Simulation summary

* NiFe3Mn (11-20) (R3m), slab thickness = 4.8 Å: GGA-PBEsol (remark: doubtful) average nearest-neighbor distance 2.347 Å, slab thickness between the outermost nuclei 3.910 Å, shortest interatomic distance d_min 2.321 Å
* AuNi2Pt3 (110) (P4/mmm), slab thickness = 7.7 Å: GGA-PBEsol average nearest-neighbor distance 2.580 Å, slab thickness between the outermost nuclei 6.157 Å, shortest interatomic distance d_min 2.512 Å
* BiAuSr (11-20) (P6_3mc), slab thickness = 4.8 Å: GGA-PBEsol average nearest-neighbor distance 2.869 Å, slab thickness between the outermost nuclei 3.068 Å, shortest interatomic distance d_min 2.784 Å
* Al3Pd2Co (110) (P4/mmm), slab thickness = 6.2 Å: GGA-PBEsol average nearest-neighbor distance 2.513 Å, slab thickness between the outermost nuclei 4.249 Å, shortest interatomic distance d_min 2.371 Å